Simulation summary

Calculations on a bilayer of WSSe (Se-W-S from the bottom) on WSSe (S-W-Se from the bottom) in AbA AbA stacking (at +2% biaxial strain, sites lettered from the bottom, anions in capitals) with rev-vdW-DF2 (remark: not checked against measurements; sensitive to the choice of valence shells) yield an energy relative to AbA BcB stacking of 70.64 meV per unit cell and an interlayer spacing between the facing atomic planes of 3.809 Å.